compound; space group; method; 3d-projected electron count per Cr site in the occupied bands; occupied Cr 3d band center relative to the Fermi level [eV]; 3p-projected electron count per P site in the occupied bands; occupied P 3p band center relative to the Fermi level [eV]; 2p-projected electron count per O site in the occupied bands; occupied O 2p band center relative to the Fermi level [eV]
Cr3O14P4; P21/c; r2SCAN+U; 4.1; -3.78; 1.0; -8.09; 4.8; -5.91